DFT results

formula  symmetry  system  functional  result
orthorhombic Ca3AsN  #62  -  DFT (r2SCAN)  magnetization M 0.00 μ_B/atom
ThSiP4  P21  -  DFT (r2SCAN)  ρ 5.28 g/cm³; energy of cohesion 4.65 eV per atom; D(E_F) 0.019 per eV per atom
hexagonal SrCuSi  #187  wavelength: 555, thickness: 10  DFT (PBEsol)  lowest plasma energy ħω_p over all polarisations 1.81 eV; principal plasma energy ratio ħω_p,mid/ħω_p,max 1; width of the transparency window above the lowest plasmon 0.00 eV; 555 nm reflectivity 69 %; quasi-static Q_LSPR (−ε_1/ε_2) at 555 nm 0.78; CIELAB lightness 86
monoclinic K2Cd2O3  #14  -  hybrid DFT (HSE06)  magnetization M 0.00 μ_B/atom